When an interstitial oxygen atom adjacent to an interstitial nitrogen atom (O(i)–N(i)) in diamond cubic Si (charge +1, Cs symmetry, atom: the defect's N, with 3 Si as neighbours) is calculated with DFT-r2SCAN, the highest single-atom vibrational wavenumber with all other atoms frozen is 927 cm-1, the Einstein wavenumber along the intermediate principal axis (all other atoms fixed) is 707 cm-1 and the lowest principal Einstein frequency of the atom with the rest of the lattice held fixed is 298 cm-1.

When the oxygen self-interstitial adjacent to magnesium replacing zinc (O(i)–Mg(Zn)) in InGaZnO4 (P2/m) (Ga and Zn ordered in rows, charge +2, C1 symmetry, atom: the defect's O, with 2 O, 1 In and 1 Mg as neighbours) is calculated with DFT-r2SCAN, the highest single-atom vibrational wavenumber with all other atoms frozen is 696 cm-1, the Einstein wavenumber along the intermediate principal axis (all other atoms fixed) is 531 cm-1 and the lowest principal Einstein frequency of the atom with the rest of the lattice held fixed is 316 cm-1.

We ran DFT-r2SCAN on carbon replacing aluminum adjacent to carbon replacing aluminum (CAl–CAl) in alpha-Al2O3 (R-3c) (charge -4, C1 symmetry, atom: the other of the defect's two C, with 1 C, 1 O and 1 Al as neighbours) and found that its highest single-atom vibrational wavenumber with all other atoms frozen is 1429 cm-1, its Einstein wavenumber along the intermediate principal axis (all other atoms fixed) is 1099 cm-1 and its lowest principal Einstein frequency of the atom with the rest of the lattice held fixed is 533 cm-1.

We ran DFT-r2SCAN on a missing silicon atom adjacent to nitrogen replacing carbon (VSi–NC) in 4H-SiC (4H polytype, charge -2, C1 but nearly Cs symmetry, atom: the defect's N, with 3 Si as neighbours) and found that its highest single-atom vibrational wavenumber with all other atoms frozen is 773 cm-1, its Einstein wavenumber along the intermediate principal axis (all other atoms fixed) is 763 cm-1 and its lowest principal Einstein frequency of the atom with the rest of the lattice held fixed is 451 cm-1.

When an interstitial hydrogen atom adjacent to nitrogen replacing selenium (H(i)–N(Se)) in zincblende ZnSe (charge 0, C3v symmetry, atom: the defect's N, with 1 H and 3 Zn as neighbours) is calculated with DFT-r2SCAN, the highest single-atom vibrational wavenumber with all other atoms frozen is 918 cm-1, the Einstein wavenumber along the intermediate principal axis (all other atoms fixed) is 531 cm-1 and the lowest principal Einstein frequency of the atom with the rest of the lattice held fixed is 531 cm-1.

When the oxygen self-interstitial adjacent to hafnium replacing silicon (O(i)–Hf(Si)) in α-quartz SiO2 (P3221) (charge -1, C1 symmetry, atom: the defect's O, with 1 Si, 1 Hf and 1 O as neighbours) is calculated with RPBE at r2SCAN's lattice, the highest single-atom vibrational wavenumber with all other atoms frozen is 547 cm-1.

We ran DFT-r2SCAN on an interstitial boron atom (B(i)) in zincblende Si0.5Ge0.5 (an ordered alloy, charge +1, C3v symmetry, atom: the defect's B, with 1 Si and 4 Ge as neighbours) (remark: the structure may be metastable in r2SCAN; further local modes may be missing) and found that its highest single-atom vibrational wavenumber with all other atoms frozen is 655 cm-1, its Einstein wavenumber along the intermediate principal axis (all other atoms fixed) is 359 cm-1 and its lowest principal Einstein frequency of the atom with the rest of the lattice held fixed is 358 cm-1.

When Mg on Si's site next to O on N's site in β-Si3N4 (P63/m) (charge -1, Cs symmetry, atom: the defect's O, with 2 Si and 1 Mg as neighbours) is calculated with DFT-r2SCAN, the highest single-atom vibrational wavenumber with all other atoms frozen is 784 cm-1, the Einstein wavenumber along the intermediate principal axis (all other atoms fixed) is 615 cm-1 and the lowest principal Einstein frequency of the atom with the rest of the lattice held fixed is 370 cm-1.

We ran RPBE at r2SCAN's lattice on a missing oxygen atom adjacent to nitrogen replacing oxygen (VO–NO) in monoclinic HfO2 (charge +3, at a 3-fold site of O, C1 symmetry, atom: the defect's N, with 1 O and 3 Hf as neighbours) and found that its highest single-atom vibrational wavenumber with all other atoms frozen is 656 cm-1.

We ran DFT-r2SCAN on an interstitial hydrogen atom (H(i)) in diamond-cubic Ge (at the measured lattice, charge -1, C3v symmetry, atom: the defect's H, with 1 Ge as neighbours) (remark: the cell may be too small) and found that its highest single-atom vibrational wavenumber with all other atoms frozen is 1423 cm-1, its Einstein wavenumber along the intermediate principal axis (all other atoms fixed) is 743 cm-1 and its lowest principal Einstein frequency of the atom with the rest of the lattice held fixed is 741 cm-1.

We ran HSE06 at r2SCAN's lattice on a silicon-on-hafnium antisite defect (SiHf) in HfSiO4 (I41/amd) (charge -2, C1 symmetry, atom: the defect's Si, with 3 O as neighbours) and found that its highest single-atom vibrational wavenumber with all other atoms frozen is 317 cm-1.

When an interstitial hydrogen atom adjacent to a missing oxygen atom (H(i)–v(O)) in sinoite (Si2N2O) (charge +1, Cs symmetry, atom: the defect's H, with 2 Si as neighbours) is calculated with DFT-r2SCAN (remark: the H fills the vacancy), the highest single-atom vibrational wavenumber with all other atoms frozen is 1504 cm-1, the Einstein wavenumber along the intermediate principal axis (all other atoms fixed) is 891 cm-1 and the lowest principal Einstein frequency of the atom with the rest of the lattice held fixed is 850 cm-1.